Experiment gives unstrained BN (phase not stated) a band gap of 5.8 eV (298 K). Calculations on BN in I-4m2 (-2% biaxial strain in the (001) plane) with rSCAN yield a calculated max. energy gap near EF of 4.775 eV and a calculated HOMO-LUMO gap of 4.775 eV.
With DFT (PBEsol), we obtain for GaAlAsBi in I212121 (+2% biaxial strain in the (001) plane, {001} in the parent tetragonal cell) an a-axis lattice constant of 6.132 Å, a b lattice parameter of 6.136 Å and a cell length c of 11.66 Å.
With HSEsol, we obtain for As at the Si position (As_Si) (site 8 of 9) in ordered Ge0.25Si0.75 in P3m1 (1 of 36 replaced) (remark: doubtful) a total spin moment per cell of 0.500 μB and a max. atomic spin moment ms of 0.005 μB.
Calculations on PdPtGeSi in Pmn21 with r2SCAN meta-GGA yield a density of states within about 0.4 eV of the Fermi energy of 0.246 states/eV per atom.
In experiments on CrP (Pnma), the formation enthalpy is -106.7 kJ/mol (298 K, relative to red phosphorus). Calculations on MnP-type CrP with DFT (PBE) yield an E_form of -0.6 eV/atom.
Calculations on the (0 1 0) face of FeSb2 in Pnnm (film thickness 9.8 Å) with DFT (PBE) yield a work function φ of 4.7 eV.
With optB86b-vdW, we obtain for the (0 0 1) face of Ru2Si in Pnma (film thickness 11.1 Å) a density of states within about 0.2 eV of the Fermi energy of 0.846 states/eV per atom.
Calculations on the (100) surface of Ca2MgPdZn in Imm2 (8.7 Å film) with DFT (PBEsol) yield a calculated band gap of 0.0 eV.